- WS2, nanosheet: HSE ionization energy 6.10 eV
- MnP-type PdGe (space group Pnma), (001) surface, 9.5 Å film: GGA-PBE mean NN distance 2.519 angstrom, distance between the top and bottom atomic planes of the slab 8.483 angstrom, separation of the closest pair of atoms 2.491 angstrom
- GeSi5N8 (space group R-3m), neutral N vacancy (next to 4 Si), 28-atom cell: TPSS net μ_spin per cell 0.920 Bohr magnetons, max. atomic spin moment m_s 0.181 Bohr magnetons
- Ruddlesden-Popper Ba2SnO4 (space group I4/mmm), (0 0 1) slab, 19.8 Å film: revTPSS (remark: doubtful: it includes the strain energy of another functional's geometry) E_surf 0.42 J m-2